[transition-state theory on HSE06-D3(BJ)//r²SCAN+rVV10] a-HfO2 slab with 6.7 surface OH per nm², reaction O-H* + HfCl4 → O-HfCl3* + HCl at a full inhibitor layer of trichloro(propyl)silane (bound by Si(nPr)Cl3 + H* → SiC3H7Cl2* + HCl; 2.5 per nm²), less one molecule per cell,, 1.19 nm² supercell, gas pressure 10 Pa (remark: not checked against measurements; one patch of a glass that a learned potential made; with estimated vibrations): log10(r_net / s⁻¹) per site at 150 °C, competing reactions neglected = 1.4, log10(r_net / s⁻¹) per site at 250 °C, competing reactions neglected = 3.5, log10(r_net / s⁻¹) per site at 350 °C, competing reactions neglected = 4.0
[transition-state theory on r²SCAN+rVV10] a-SiO2 slab with 4.1 surface OH per nm², dicarbonyl(cyclopentadienyl)cobalt adsorbed on a full inhibitor layer of (dimethylamino)trimethylsilane (bound by SiMe3(NMe2) + H* → SiC3H9* + C2H7N; 2.8 per nm²), less one molecule per cell,, 1.45 nm² supercell (remark: not checked against measurements; one patch of a glass that a learned potential made; the slab has a lower form; with estimated vibrations): Arrhenius activation energy of molecular desorption at 250 °C = 0.53 eV, log10 of the frequency factor for molecular desorption in s⁻¹ at 250 °C = 17.2, 150 °C rate constant for desorption as the intact molecule, as log10(k/s⁻¹) = 10.9, 250 °C rate constant for desorption as the intact molecule, as log10(k/s⁻¹) = 12.1, 350 °C rate constant for desorption as the intact molecule, as log10(k/s⁻¹) = 12.9
[transition-state theory on rev-vdW-DF2//r²SCAN+rVV10] clean Cu(111) surface, HfCl4 adsorbed on a full inhibitor layer of diethyl disulfide (bound by Et2S2 → 2 C2H5S*; 2.7 per nm²), 1.48 nm² supercell (remark: not checked against measurements; with estimated vibrations): 150 °C rate constant for desorption as the intact molecule, as log10(k/s⁻¹) = 12.8
[RPBE//r²SCAN+rVV10] bare TiN(100) slab, H2 adsorbed on a full inhibitor layer of 1-hexyne (bound by BuCCH → C6H9* + ½ H2; 5.6 per nm²), 1.78 nm² supercell (remark: r2SCAN+rVV10 missed its lab check on layers' densities and losses): ΔE_ads for the molecularly adsorbed state (negative = stable) = 0.06 eV
[transition-state theory on optB88-vdW//r²SCAN+rVV10] clean W(110) surface, reaction MoO2(acac)2 → MoO(acac)2* + O* (MoO2(acac)2 = bis(acetylacetonato)dioxomolybdenum) at a full inhibitor layer of butanethiol (bound by BuSH → C4H9S* + ½ H2; 6.1 per nm²), 1.48 nm² supercell, gas pressure 10 Pa (remark: not checked against measurements; from a constrained structure, not a true saddle; the final products' energy is unknown; with estimated vibrations): log10(r_net / s⁻¹) per site at 150 °C, competing reactions neglected = -64.9, log10(r_net / s⁻¹) per site at 250 °C, competing reactions neglected = -53.6, log10(r_net / s⁻¹) per site at 350 °C, competing reactions neglected = -45.8
[transition-state theory on r²SCAN+rVV10] O-precovered Ru(0001) (θ = 0.25 ML, hcp hollows, 2×2 structure), reaction Hf(NMe2)4 → C8H23HfN4* + H* (by C-H scission, on the surface's metal atoms; Hf(NMe2)4 = tetrakis(dimethylamido)hafnium) at a full inhibitor layer of aniline (bound by aniline → C6H6N* + ½ H2; 4.0 per nm²), less one molecule per cell,, 1.76 nm² supercell, gas pressure 10 Pa (remark: not checked against measurements; assumes that the H is carried off; with estimated vibrations): log10(r_net / s⁻¹) per site at 150 °C, competing reactions neglected = -2.3, log10(r_net / s⁻¹) per site at 250 °C, competing reactions neglected = -3.0, log10(r_net / s⁻¹) per site at 350 °C, competing reactions neglected = -3.4
[transition-state theory on rev-vdW-DF2//r²SCAN+rVV10] amorphous-like RuO2 layer on Ru(0001) with 3.8 surface OH per nm² (modelling Ru's native oxide), reaction O-H* + Ru(EtCp)2 → O-Ru(EtCp)* + EtCpH (Ru(EtCp)2 = bis(ethylcyclopentadienyl)ruthenium), 1.57 nm² supercell, gas pressure 10 Pa (remark: this method missed its lab check on sticking probabilities; a lower path may exist; an upper limit; its electronic state is in doubt; one patch of a glass that a learned potential made; with estimated vibrations): log10(k/s⁻¹) from the adsorbed state at 250 °C = -1.5